Formula & Method & Remark & Formation energy (against CH4(g), NH3(g), SiH4(g) and H2(g)) [eV] \\
\hline
cyclo[C(CH3)N(CH3)SiN(CH3)] adsorbed on Ni(111) & r2SCAN+rVV10//rev-vdW-DF2 & the same calculation in rev-vdW-DF2 missed its lab check & 3.02 \\